Within HSE06 hybrid DFT, CaCuSb in No. 129 is found to have a calculated E_g of 0.00 eV.

NiMnF8 in No. 12 was studied in HSE06 hybrid DFT, where its calculated E_g equals 0.80 eV.

Mg16ReSb7N24 in No. 6 was studied in r2SCANh, where its calculated E_g equals 0.70 eV.

CsHf12Te4Se4 in No. 99 (spin-restricted) was studied in r2SCAN+rVV10, where its calculated E_g equals 0.00 eV.

In4Ga5P9 in No. 119 was studied in r2SCAN meta-GGA, where its calculated E_g equals 1.42 eV.

TaW2MoTcO15 in No. 4 was studied in HSE06 hybrid DFT, where its calculated E_g equals 1.77 eV.

Within r2SCAN meta-GGA, ScIn2(BO3)3 in No. 15 is found to have a calculated E_g of 4.32 eV.

Within r2SCAN+rVV10, RbCuZnS2 in No. 119 is found to have a calculated E_g of 1.70 eV.

Within PBE0, Li3LaN2 in No. 206 is found to have a calculated E_g of 3.32 eV.

Within DFT (PBEsol), Cu5As2 in R-3m is found to have a calculated E_g of 0.00 eV.

BiZnO3 in R3 was studied in HSE06 hybrid DFT, where its calculated E_g equals 2.17 eV.

monoclinic Ga2S3 in No. 9 was studied in HSEsol, where its calculated E_g equals 2.95 eV. Experiment gives it a band gap of 2.8 eV.

Within r2SCAN+rVV10, Ba4Pt2HfTiO12 in No. 164 is found to have a calculated E_g of 2.35 eV.

Hf7TeO16 in C2 was studied in HSE06 hybrid DFT, where its calculated E_g equals 5.23 eV.

Within r2SCAN meta-GGA, Bi12MnO20 in No. 23 is found to have a calculated E_g of 0.86 eV.

Within DD-RSH-CAM with spin-orbit coupling, ZnGa2SnAs2P2 in C2 is found to have a calculated E_g of 1.36 eV.

V2Si4O13 in C2 was studied in r2SCANh, where its calculated E_g equals 3.91 eV.

ScGaS3 in Pnma was studied in r2SCAN meta-GGA, where its calculated E_g equals 2.29 eV.

NiTi11O24 in No. 47 was studied in HSE06 hybrid DFT, where its calculated E_g equals 1.77 eV.

CsMo2O4F5 in No. 15 was studied in HSE06+D3, where its calculated E_g equals 4.88 eV.

LiCaAlN2 in No. 14 was studied in DD-r2SCANH, where its calculated E_g equals 4.76 eV.

Cu3AlSiSe5 in No. 9 was studied in HSE06 hybrid DFT, where its calculated E_g equals 1.17 eV.

CaAg3F6 in Cmmm was studied in HSE06 hybrid DFT, where its calculated E_g equals 1.53 eV.

Within HSE06 hybrid DFT, Ba8Pd8O23 in No. 2 is found to have a calculated E_g of 1.56 eV.

Within HSE06 hybrid DFT, Zn7BeSe8 in No. 216 is found to have a calculated E_g of 2.72 eV.

Cu12Zn6Ge5TeSe24 in C2 was studied in HSE06 hybrid DFT, where its calculated E_g equals 0.79 eV.

Within HSE06 hybrid DFT, ZrMoO5 in C2/c is found to have a calculated E_g of 3.58 eV.

CsDySeS in No. 160 was studied in HSE06 hybrid DFT (remark: 4f levels left out), where its calculated E_g equals 2.67 eV.

Within HSE06 hybrid DFT, LiCa2InSi2 in No. 62 is found to have a calculated E_g of 0.27 eV.

Within optB88-vdW, Bi7Se11 in No. 166 is found to have a calculated E_g of 0.00 eV.

BaF2 in No. 189 was studied in HSE06 hybrid DFT, where its calculated E_g equals 8.42 eV. Experimentally, BaF2 (phase not stated) has a band gap of 10.75 eV (4.2 K, direct, from n = 1, 2 exciton series extrapolation, exciton series in ε2).

SrHf2N3 in No. 164 was studied in DFT (PBEsol), where its calculated E_g equals 0.00 eV.